Computed values

EtOH adsorbed on bare 4H-SiC(11-20), not dissociated, surface concentration 0.93E14 cm-2 by r²SCAN+rVV10 (remark: at best metastable, as a reacted form is lower in r2SCAN+rVV10) → d_min(O_ads-Si_surf) 1.81 Å, largest Δr(O–H) upon adsorption 0.061 Å, largest Δr(C–O) upon adsorption 0.042 Å